| compound | case | method | remark | result |
|---|---|---|---|---|
| zinc-blende-type ZnO alloyed with Li and B at cation fractions of 8.33% and 8.33%, respectively | cell and ions relaxed to zero stress, single Zn40Li4B4O48 SQS cell | r2SCAN+rVV10 | - | effective coordination number (ECN) of O 3.1; average bond length of O 1.807 Å |
| bare anatase TiO2(101) | reaction H2O → OH* + H* (dissociative adsorption), 1.16 nm² cell | rev-vdW-DF2//r2SCAN+rVV10 | r2SCAN+rVV10 missed its lab check on barriers | reaction barrier with respect to the adsorbed initial state 0.56 eV; transition-state energy relative to the separated reactants -0.35 eV; activation energy of the backward reaction 0.17 eV |
| Sn transport along the (11-21)/[1-100] symmetric tilt grain boundary in hexagonal close-packed Ru | - | r2SCAN | this method missed its lab check | substitutional Sn energy relative to the most stable Sn site there 0.00 eV; energy of substitutional Sn paired with an Ru-site vacancy, relative to the lowest-energy Sn state there 1.27 eV |
| a-HfO2 on a-SiO2 | O atom (bonded to 3 Hf at 2.01 to 2.10 Å; 3.1 Å from the defect's centre; 2.7 Å into the amorphous HfO2 from the interface) at an O vacancy with added 2 H (charge -2; 1.1 Å into the amorphous HfO2 from the interface) in a stack | r2SCAN ΔSCF on HSE06 geometries | atoms' shifts narrowly missed their lab check; one small model of the interface | O 1s CLS vs. mean BE inside defect-free a-HfO2 -0.62 eV |